Computed values

Crystal	System	Method	Remark	Result
Zn2SnO4 (P4122) with In on 12.5% of the Zn sites (3.1×10²¹ cm⁻³)	periodic array of neutral dopants, site beside 4 O, at the undoped r2SCAN lattice, site symmetry 2, no spin-orbit coupling	LAK on r2SCAN geometries	the same calculation in HSE06 missed its lab check; another form is close in energy, and other methods may prefer it	calculated bandgap shift of the undoped host with the same number of added electrons and a uniform compensating background -0.020 eV; upward shift of the absorption onset energy (pristine host, same electron density, uniform neutralising background) 1.897 eV; Drude effective mass of the pure host with as many conduction electrons on a homogeneous positive background 0.571 m_0; Drude plasma frequency of the pristine host with the same electron concentration and a uniform compensating background 2.73 eV
InAlP2 (P-4m2) with Zn on 12.5% of the In sites (1.4×10²¹ cm⁻³)	ordered alloy, periodic array of neutral dopants, at the undoped r2SCAN lattice, no spin-orbit coupling	TASK on r2SCAN geometries	the same calculation in HSE06 missed its lab check; the band edge that is followed isn't the host's outermost in this method	calculated ΔE$_{g}$ (undoped host, same hole density, jellium background) 0.064 eV
Hg-substituted InP (F-43m, 1.56% Hg occupancy on the In site, 3.1×10²⁰ cm⁻³)	ordered doping with neutral centers, lattice parameters constrained to undoped r2SCAN+rVV10 values, excluding spin-orbit coupling	TASK on r2SCAN geometries	the same calculation in HSE06 missed its lab check	calculated ΔE$_{g}$ (undoped host, same hole density, jellium background) 0.007 eV; absorption-edge blueshift for the pristine host with as many holes and a uniform compensating background 0.220 eV; hole optical effective mass (undoped host, same hole concentration, jellium background) 0.488 m_0; bare plasma energy of the undoped host with the same number of holes in jellium 0.931 eV
AlP (F-43m) at 6.25% Sn occupancy of the Al site (1.5×10²¹ Sn atoms per cm³)	neutral dopants in a periodic supercell, undoped r2SCAN lattice parameters, without SOC	LAK on r2SCAN geometries	the same calculation in HSE06 missed its lab check	calculated bandgap shift of the undoped host with the same number of added electrons and a uniform compensating background -0.013 eV; Drude effective mass of the pure host with as many conduction electrons on a homogeneous positive background 0.483 m_0; Drude plasma frequency of the pristine host with the same electron concentration and a uniform compensating background 2.08 eV
diamond (Fd-3m) with As on 3.12% of the C sites (5.5×10²¹ cm⁻³)	periodic array of neutral dopants, at the undoped r2SCAN lattice, no spin-orbit coupling	LAK on r2SCAN geometries	the same calculation in HSE06 missed its lab check	calculated bandgap shift of the undoped host with the same number of added electrons and a uniform compensating background -0.030 eV; Drude effective mass of the pure host with as many conduction electrons on a homogeneous positive background 0.461 m_0; Drude plasma frequency of the pristine host with the same electron concentration and a uniform compensating background 4.07 eV
In-doped MgZnO$_{2}$ (Pmc2₁) with 3.12% of the Mg sites replaced by In (6.6×10²⁰ cm⁻³)	ordered alloy, periodic dopants in charge state q = 0, undoped lattice parameters from r2SCAN, w/o SOC	TASK on r2SCAN geometries	the same calculation in HSE06 missed its lab check	calculated bandgap shift of the undoped host with the same number of added electrons and a uniform compensating background -0.048 eV; upward shift of the absorption onset energy (pristine host, same electron density, uniform neutralising background) 0.652 eV; Drude effective mass of the pure host with as many conduction electrons on a homogeneous positive background 0.456 m_0; Drude plasma frequency of the pristine host with the same electron concentration and a uniform compensating background 1.41 eV
GaP (F-43m) at 6.25% Sn occupancy of the Ga site (1.5×10²¹ Sn atoms per cm³)	neutral dopants in a periodic supercell, undoped r2SCAN lattice parameters, without SOC	r2SCAN meta-GGA	the same calculation in HSE06 missed its lab check	calculated bandgap shift of the undoped host with the same number of added electrons and a uniform compensating background -0.019 eV
rutile-phase GeO$_{2}$ (space group P42/mnm) with 2.08% of the Ge atoms replaced by Sb (7.5×10²⁰ cm⁻³)	neutral dopants in a periodic supercell, undoped r2SCAN lattice parameters, without SOC	r2SCAN meta-GGA	the same calculation in HSE06 missed its lab check	calculated bandgap shift of the undoped host with the same number of added electrons and a uniform compensating background 0.001 eV; upward shift of the absorption onset energy (pristine host, same electron density, uniform neutralising background) 1.050 eV; Drude effective mass of the pure host with as many conduction electrons on a homogeneous positive background 0.412 m_0; Drude plasma frequency of the pristine host with the same electron concentration and a uniform compensating background 1.58 eV
Si-substituted AlAs (F-43m, 3.12% Si occupancy on the Al site, 6.8×10²⁰ cm⁻³)	neutral dopants in a periodic supercell, undoped r2SCAN lattice parameters, without SOC	LAK on r2SCAN geometries	the same calculation in HSE06 missed its lab check	calculated bandgap shift of the undoped host with the same number of added electrons and a uniform compensating background -0.002 eV; Drude effective mass of the pure host with as many conduction electrons on a homogeneous positive background 0.433 m_0; Drude plasma frequency of the pristine host with the same electron concentration and a uniform compensating background 1.48 eV
substitutionally Al-doped MgZnO$_{2}$ (Pmc21, 12.5% of Mg sites, 2.6×10²¹ cm⁻³)	ordered alloy, periodic dopants in charge state q = 0, undoped lattice parameters from r2SCAN, w/o SOC	LAK on r2SCAN geometries	the same calculation in HSE06 missed its lab check	calculated bandgap shift of the undoped host with the same number of added electrons and a uniform compensating background -0.029 eV; upward shift of the absorption onset energy (pristine host, same electron density, uniform neutralising background) 1.556 eV; Drude effective mass of the pure host with as many conduction electrons on a homogeneous positive background 0.595 m_0; Drude plasma frequency of the pristine host with the same electron concentration and a uniform compensating background 2.48 eV
Be-substituted BAs (F-43m, 1.56% Be occupancy on the B site, 5.7×10²⁰ cm⁻³)	neutral dopants in a periodic supercell, undoped r2SCAN lattice parameters, without SOC	HSE06 on r2SCAN geometries	this method missed its lab check	calculated ΔE$_{g}$ (undoped host, same hole density, jellium background) -0.012 eV; hole optical effective mass (undoped host, same hole concentration, jellium background) 0.331 m_0; bare plasma energy of the undoped host with the same number of holes in jellium 1.54 eV
GaSb (F-43m) with Zn on 3.12% of the Ga sites (5.5×10²⁰ cm⁻³)	periodic array of neutral dopants, at the undoped r2SCAN+rVV10 lattice, no spin-orbit coupling	LAK on r2SCAN geometries	the same calculation in HSE06 missed its lab check	calculated ΔE$_{g}$ (undoped host, same hole density, jellium background) -0.005 eV; absorption-edge blueshift for the pristine host with as many holes and a uniform compensating background 0.466 eV; hole optical effective mass (undoped host, same hole concentration, jellium background) 0.326 m_0; bare plasma energy of the undoped host with the same number of holes in jellium 1.52 eV
GaAlAs2 (P-4m2) with Se on 1.56% of the As sites (3.4×10²⁰ cm⁻³)	ordered alloy, periodic array of neutral dopants, at the undoped r2SCAN lattice, no spin-orbit coupling	LAK on r2SCAN geometries	the same calculation in HSE06 missed its lab check	calculated bandgap shift of the undoped host with the same number of added electrons and a uniform compensating background -0.002 eV
N-site-doped InN (P63mc, [Se]/([Se]+[N]) = 6.25%, N_Se = 2.0×10²¹ cm⁻³)	neutral dopants in a periodic supercell, undoped r2SCAN lattice parameters, without SOC	LAK on r2SCAN geometries	the same calculation in HSE06 missed its lab check	calculated bandgap shift of the undoped host with the same number of added electrons and a uniform compensating background -0.041 eV; upward shift of the absorption onset energy (pristine host, same electron density, uniform neutralising background) 2.250 eV; Drude effective mass of the pure host with as many conduction electrons on a homogeneous positive background 0.556 m_0; Drude plasma frequency of the pristine host with the same electron concentration and a uniform compensating background 2.23 eV
hydrogen-doped P6₃mc ZnO with 1.39% substitution on the oxygen sublattice (5.9×10²⁰ dopant atoms/cm³)	neutral dopants in a periodic supercell, undoped r2SCAN lattice parameters, without SOC	r2SCAN meta-GGA	the same calculation in HSE06 missed its lab check	calculated bandgap shift of the undoped host with the same number of added electrons and a uniform compensating background -0.012 eV; upward shift of the absorption onset energy (pristine host, same electron density, uniform neutralising background) 0.947 eV; Drude effective mass of the pure host with as many conduction electrons on a homogeneous positive background 0.395 m_0; Drude plasma frequency of the pristine host with the same electron concentration and a uniform compensating background 1.43 eV
V-substituted 2H-WSe$_{2}$ (P63/mmc, 4.17% of W replaced, N_V = 6.7×10²⁰ cm⁻³)	bulk layered compound, periodic impurities in the neutral charge state, lattice vectors from r2SCAN+rVV10 before doping, SOC off	r2SCAN on r2SCAN+rVV10 geometries	the same calculation in HSE06 missed its lab check	calculated ΔE$_{g}$ (undoped host, same hole density, jellium background) 0.008 eV
selenium-doped c-BN (F-43m) (Se on 1.56% of N sites, 1.3×10²¹ Se atoms per cm³)	neutral dopants in a periodic supercell, undoped r2SCAN lattice parameters, without SOC	HSE06 on r2SCAN geometries	this method missed its lab check	calculated bandgap shift of the undoped host with the same number of added electrons and a uniform compensating background -0.063 eV; Drude effective mass of the pure host with as many conduction electrons on a homogeneous positive background 0.400 m_0; Drude plasma frequency of the pristine host with the same electron concentration and a uniform compensating background 2.14 eV
Cd-doped GaAlAs$_{2}$ (P-4m2, 6.25% of Al sites substituted, 6.8×10²⁰ cm⁻³)	ordered alloy, periodic dopants in charge state q = 0, undoped lattice parameters from r2SCAN, w/o SOC	TASK on r2SCAN geometries	the same calculation in HSE06 missed its lab check	calculated ΔE$_{g}$ (undoped host, same hole density, jellium background) 0.015 eV; hole optical effective mass (undoped host, same hole concentration, jellium background) 0.481 m_0; bare plasma energy of the undoped host with the same number of holes in jellium 1.40 eV
Hg-substituted InSb (F-43m, 3.12% Hg occupancy on the In site, 4.5×10²⁰ cm⁻³)	ordered doping with neutral centers, lattice parameters constrained to undoped r2SCAN+rVV10 values, excluding spin-orbit coupling	LAK on r2SCAN geometries	the same calculation in HSE06 missed its lab check	calculated ΔE$_{g}$ (undoped host, same hole density, jellium background) -0.002 eV; absorption-edge blueshift for the pristine host with as many holes and a uniform compensating background 0.397 eV; hole optical effective mass (undoped host, same hole concentration, jellium background) 0.381 m_0; bare plasma energy of the undoped host with the same number of holes in jellium 1.28 eV
InGaZnO4 (R3m) with La on 6.25% of the Zn sites (7.7×10²⁰ cm⁻³)	crystal with Ga and Zn in separate layers, periodic array of neutral dopants, at the undoped r2SCAN lattice, no spin-orbit coupling	LAK on r2SCAN geometries	the same calculation in HSE06 missed its lab check	calculated bandgap shift of the undoped host with the same number of added electrons and a uniform compensating background 0.010 eV; upward shift of the absorption onset energy (pristine host, same electron density, uniform neutralising background) 0.990 eV; Drude effective mass of the pure host with as many conduction electrons on a homogeneous positive background 0.393 m_0; Drude plasma frequency of the pristine host with the same electron concentration and a uniform compensating background 1.64 eV
2H-WSe$_{2}$ (P63/mmc) with a substitutional P_Se density of 3.2×10²⁰ cm⁻³ (1% of the Se sublattice)	bulk layered compound, periodic impurities in the neutral charge state, lattice vectors from r2SCAN+rVV10 before doping, SOC off	r2SCAN on r2SCAN+rVV10 geometries	the same calculation in HSE06 missed its lab check	calculated ΔE$_{g}$ (undoped host, same hole density, jellium background) 0.005 eV
Zn2SnO4 (P4122) with Sb on 25% of the Sn sites (3.1×10²¹ cm⁻³)	periodic array of neutral dopants, at the undoped r2SCAN lattice, no spin-orbit coupling	TASK on r2SCAN geometries	the same calculation in HSE06 missed its lab check	calculated bandgap shift of the undoped host with the same number of added electrons and a uniform compensating background -0.104 eV; upward shift of the absorption onset energy (pristine host, same electron density, uniform neutralising background) 1.738 eV; Drude effective mass of the pure host with as many conduction electrons on a homogeneous positive background 0.605 m_0; Drude plasma frequency of the pristine host with the same electron concentration and a uniform compensating background 2.65 eV
AlAs (F-43m) with Te on 3.12% of the As sites (6.8×10²⁰ cm⁻³)	periodic array of neutral dopants, at the undoped r2SCAN lattice, no spin-orbit coupling	HSE06 on r2SCAN geometries	this method missed its lab check	calculated bandgap shift of the undoped host with the same number of added electrons and a uniform compensating background -0.037 eV; Drude effective mass of the pure host with as many conduction electrons on a homogeneous positive background 0.393 m_0; Drude plasma frequency of the pristine host with the same electron concentration and a uniform compensating background 1.55 eV
As-doped Si$_{3}$Ge (P-4m2, 1.04% of Si sites substituted, 3.8×10²⁰ cm⁻³)	ordered alloy, periodic neutral dopants, site beside 2 Si and 2 Ge, undoped r2SCAN lattice, site symmetry mm2, no SOC	HSE06 on r2SCAN geometries	this method missed its lab check; another form is close in energy, and other methods may prefer it	calculated bandgap shift of the undoped host with the same number of added electrons and a uniform compensating background -0.017 eV
arsenic-doped P6₃mc ZnO with 1.39% substitution on the zinc sublattice (5.9×10²⁰ dopant atoms/cm³)	q = 0 dopants in a periodic supercell, undoped-host r2SCAN lattice parameters, site symmetry C$_{s}$, scalar-relativistic	LAK on r2SCAN geometries	the same calculation in HSE06 missed its lab check; another form is close in energy, and other methods may prefer it	calculated bandgap shift of the undoped host with the same number of added electrons and a uniform compensating background -0.004 eV; upward shift of the absorption onset energy (pristine host, same electron density, uniform neutralising background) 0.920 eV; Drude effective mass of the pure host with as many conduction electrons on a homogeneous positive background 0.398 m_0; Drude plasma frequency of the pristine host with the same electron concentration and a uniform compensating background 1.43 eV
Li-substituted ZnTe (F-43m, 1.56% Li occupancy on the Zn site, 2.8×10²⁰ cm⁻³)	ordered doping with neutral centers, lattice parameters constrained to undoped r2SCAN+rVV10 values, excluding spin-orbit coupling	r2SCAN meta-GGA	the same calculation in HSE06 missed its lab check	calculated ΔE$_{g}$ (undoped host, same hole density, jellium background) 0.005 eV; absorption-edge blueshift for the pristine host with as many holes and a uniform compensating background 0.203 eV; hole optical effective mass (undoped host, same hole concentration, jellium background) 0.510 m_0; bare plasma energy of the undoped host with the same number of holes in jellium 0.867 eV